Simulation summary

Crystal; Case; Theory; Remark; Energy difference from the polar Pca2_1 phase, E − E(Pca2_1) [meV per formula unit]
tetragonal (P42/nmc) HfO2 with N on 1.56% of the anion sites and F on 1.56% of the anion sites; stress-free, Hf32O62NF cell; HSE06 on r2SCAN+rVV10 geometries; the same calculation in r2SCAN+rVV10 missed its lab check; 81.5